compound, system, method, remark, result
"Kr–Cd pair (neutral atoms, isolated)", "lowest-energy electronic solution found, head-on encounter, energy as ECM", scalar-relativistic Hartree-Fock, not checked against measurements, apsis of the collision at 1 eV 2.702 angstrom; apsis of the collision at 3 eV 2.248 angstrom; apsis of the collision at 10 eV 1.829 angstrom; apsis of the collision at 30 eV 1.498 angstrom; apsis of the collision at 100 eV 1.171 angstrom; apsis of the collision at 300 eV 0.920 angstrom
gaseous RhMe2⁻, anion of: dimethylrhodium, ωB97M-V//ωB97X-D3(BJ), -, spin degeneracy of the electronic ground state 1
polar Pca2₁ HfO2 with cation-site fractions of 3.12% Y and 3.12% Ta, "zero stress, single Hf30YTaO64 SQS, single domain, axis 1 ∥ long axis, axis 3 ∥ P (fluorite reference)", r²SCAN+rVV10, not checked against measurements, e33 -1.42 C m⁻²; e31 -1.64 C m⁻²; e32 -1.46 C m⁻²; e15 -0.24 C m⁻²; e24 0.65 C m⁻²
InP, "antimony on the indium site (Sb_In), net charge +2 e", r2SCAN, "such values missed their lab check, which had only other elements; one k-point can split like atoms by about 0.3 eV", "ΔEB(P 2p) relative to the perfect crystal (initial state, mean of 4 atoms 2.5 Å from the defect centre) 1.24 eV; ΔEB(In 3d) relative to the perfect crystal (initial state, mean of 11 atoms 4.2 Å from the defect centre) 0.58 eV"
4H-CSi, "oxygen-oxygen pair (O_C–O_C), 4H polytype, charge -1, spin 1/2, on the hexagonal site of C and the hexagonal site of C, about C1 symmetry, nucleus: O with 3 Si at 1.67 to 1.92 Å, part of the defect, 1.86 Å from the atom with the most spin", HSE06, -, isotropic hyperfine parameter a for ¹⁷O -8.79 MHz; b(¹⁷O) in A∥ = a + 2b -4.15 MHz; quadrupolar coupling constant χ of oxygen-17 3.86 MHz; ηQ 0.43; Voronoi atomic spin population ρ 0.029 electrons; l = 0 projected spin population in the atom's PAW sphere 0.001 electrons
amorphous In2O3, "In atom (bonded to 6 O at 2.09 to 2.35 Å) (the lower in coupling of 2 such), defect-free, quenched sample 1", HSE06 on r²SCAN geometries, "such values missed their lab check, which had only other elements; a learned potential made the glass", ¹¹⁵In nuclear quadrupole coupling constant (C_Q) -172 MHz
unsupported (011) nanosheet comprising 8 cationic layers of orthorhombic Pca21-Hf0.5Zr0.5O2, "P ∥ c, alternating Hf/Zr planes, 3 H2O(ads) per face and 1 H⁺ moved (P+ face → P− face) per 37 Å²", r²SCAN+rVV10, not checked against measurements, average cation Bader charge in cation layer 1 (counted from the positive polar surface) 2.67 e; average cation Bader charge in cation layer 2 (counted from the positive polar surface) 2.68 e; average cation Bader charge in cation layer 3 (counted from the positive polar surface) 2.67 e; average cation Bader charge in cation layer 4 (counted from the positive polar surface) 2.67 e; average cation Bader charge in cation layer 5 (counted from the positive polar surface) 2.67 e; average cation Bader charge in cation layer 6 (counted from the positive polar surface) 2.67 e
"wurtzite AlN doped with 8.33% Y on the cation sites, with the dopants aligned in continuous columns along the c axis", "Al44Y4N48 supercell, zero stress", r²SCAN+rVV10, this method missed its lab check, "basal-plane high-frequency permittivity ε∞,11, 3 ∥ c 4.48; ε∞ parallel to c 4.57"
the gas-phase reaction AlBr3(PMe3) → AlBr3 + PMe3, -, a collision-limit estimate on ωB97M-V//PBE0-D3(BJ), not checked against measurements, upper bound on log10(k∞/s⁻¹) at 200 °C 2.0; upper bound on log10(k∞/s⁻¹) at 300 °C 5.0; upper bound on log10(k∞/s⁻¹) at 400 °C 7.0
the reaction Si2H6* → 2 SiH3* on Ni-terminated δ-Ni2Si(100) (axes b < a < c), -, rev-vdW-DF2, this method missed its lab check; an earlier saddle may be higher; it probably has a faster way to split, "intrinsic activation energy of the surface step, from the adsorbed reactant 0.80 eV; transition-state level on the energy profile, with the gas-phase reactant as zero -2.21 eV"
amorphous InGaZnO4 of low density (5.53 g/cm³), "O atom (bonded to 3 In and 1 Zn; 3.79 Å from the defect) at an O vacancy holding two H (charge +2; as one H on metal and a hydroxyl; the missing O was bonded to 1 In, 1 Ga and 1 Zn; nearest metals Zn at 1.9 Å, In at 2.1 Å, Ga at 2.7 Å, Zn at 3.4 Å and Zn at 3.4 Å)", r2SCAN, "not checked against measurements; a learned potential made the glass; without the cell's charged background, about 0.2 eV higher per unit of positive charge; with the core hole its sign may differ", initial-state O 1s core-level binding energy shift relative to the O average in the defect-free film 0.56 eV; initial-state O 1s core-level binding energy shift relative to the same atom in the defect-free structure 0.10 eV
clean (001) surface of C54-TiSi2, "reaction Ru(tmm)(CO)3 → Ru(CO)3* + tmm* (Ru(tmm)(CO)3 = tricarbonyl(trimethylenemethane)ruthenium) at a full inhibitor layer of pyridine (bound by pyridine → C5H4N* + H*; 3.8 per nm²), less one molecule per cell,, surface cell area 1.57 nm², p = 10 Pa", transition-state theory on r²SCAN+rVV10, "not checked against measurements; an upper limit; from a constrained structure, not a true saddle; the inhibitors move aside, over an unknown barrier; the slab has a lower form; the true top may be higher; with estimated vibrations", "Arrhenius activation energy of the reaction from the adsorbed state at 250 °C 1.95 eV; log10 of the first-order pre-exponential factor for reaction of the adsorbed species in s⁻¹ at 250 °C 11.4; log k (base 10, k in s⁻¹) for the surface reaction from the adsorbed state at 250 °C -7.3; log10 of the probability of reaction per gas-surface collision at 250 °C -19.7"
gaseous BiCl2(OtBu), -, PBE0-D3(BJ), -, dipole moment μ 2.71 D; E_HOMO -8.08 eV; theoretical frontier orbital energy gap 6.28 eV; zero-point energy (ZPE) 334.8 kJ mol⁻¹; standard entropy S° at 298 K 459 J/(mol K); harmonic frequency of the mode with the highest IR intensity 961 cm-1
H-precovered GaN(0001), "neutral Mg atom on Ga's site, H adatoms at 0.75 per surface atom, 1.05 nm² cell", r²SCAN+rVV10, includes a rearrangement of the surface; the polar slab has an unscreened field, mean length of the Mg atom's bonds to the host (in the top atomic layer (a covered site)) 2.00 Å
amorphous indium gallium zinc oxide with an atomic ratio of In:Ga:Zn = 1:4:1, "Ga atom (bonded to 4 O; 3.88 Å from the defect) at interstitial H (charge +1; as a hydroxyl; nearest metals In at 2.5 Å, In at 2.7 Å, Ga at 3.0 Å, In at 3.2 Å and In at 3.3 Å)", LAK on r²SCAN geometries, such values missed their lab check; a learned potential made the glass, ⁷¹Ga QCC (C_Q) -18.1 MHz
gaseous CoMe(CO)⁺, "quartet, cation of: carbonyl(methyl)cobalt", PBE0-D3(BJ)//ωB97X-D3(BJ), "the doublet is spin-contaminated, so the true gap may differ much", ΔE_elec (doublet − quartet) 0.29 eV